- C dangling bond (backed by three Si, a C adatom on the hollow site) near the interface of SiO2 on the polar faces of 4H-SiC (model 4), 0.4 Å into the amorphous SiO2 from interface 1, the Si face, (0001), of 4H-SiC against SiO2: HSE (remark: one site in one model; shallow levels aren't counted) lowest-formation-energy charge state with the Fermi level at the valence band edge of 4H-SiC 1 e, defect charge state with the Fermi level at the conduction band edge of 4H-SiC -1 e